Simulation summary

Q: What does DFT-PBEsol give for a neutral Cs-on-K antisite in CsK2Br3 (space group Immm) (30-atom cell)?
A: The theoretical widest band gap in the vicinity of the Fermi level is 4.292 eV and the theoretical energy gap between occupied and unoccupied states is 4.292 eV.